LAK run on zinc blende AlSb finished: ω_max(Γ) of the simulation cell = 339.2 cm⁻¹
CHGNet 0.3.0 (machine-learned potential) run on zinc blende Si0.5Ge0.5 finished: ω_max(Γ) of the simulation cell = 238.6 cm⁻¹, ΔE_mix vs. Fd-3m Ge and Fd-3m Si = -28.43 meV atom⁻¹
PBE run on zinc blende CdSe finished: ω_max(Γ) of the simulation cell = 170.1 cm⁻¹
SevenNet-0 (machine-learned potential) run on V4Fe4Bi3Sb (No. 215) finished: ω_max(Γ) of the simulation cell = 225.5 cm⁻¹, mixing enthalpy with respect to F-43m VFeSb and F-43m VFeBi = 1.633 meV atom⁻¹
PBEsol run on ferroelectric LiNbO3 finished: ω_max(Γ) of the simulation cell = 877.0 cm⁻¹
r2SCAN run on ordered ZnSi0.75Ge0.25N2 (No. 1) finished: ω_max(Γ) of the simulation cell = 907.3 cm⁻¹, mixing enthalpy with respect to P21/c ZnGeN2 and P21/c ZnSiN2 = 3.340 meV atom⁻¹
r2SCAN+rVV10 run on ordered Hf0.5Ti0.5GeO4 (No. 71) finished: ω_max(Γ) of the simulation cell = 849.0 cm⁻¹
GFN1-xTB (tight binding) run on ordered Sn0.125Si0.1875Ge0.6875 (No. 6) finished: ω_max(Γ) of the simulation cell = 383.2 cm⁻¹, mixing enthalpy with respect to Pm Sn5Ge11 and Pm Si5Ge11 = 10.91 meV atom⁻¹
MACE-MPA-0+D3(BJ) (machine-learned potential) run on Cd2Hg6SSeTe6 (Pm) finished: ω_max(Γ) of the simulation cell = 240.2 cm⁻¹, mixing enthalpy with respect to Pmm2 Cd8SSeTe6 and Pmm2 Hg8SSeTe6 = 1.113 meV atom⁻¹
r2SCAN run on α-cristobalite-like CO2 (P41212) finished: ω_max(Γ) of the simulation cell = 1265 cm⁻¹
MACE-MPA-0 (machine-learned potential) run on ordered Sn0.5Si0.5O2 (No. 71) finished: ω_max(Γ) of the simulation cell = 860.0 cm⁻¹
PBEsol run on LaPtSb (No. 216) finished: ω_max(Γ) of the simulation cell = 170.4 cm⁻¹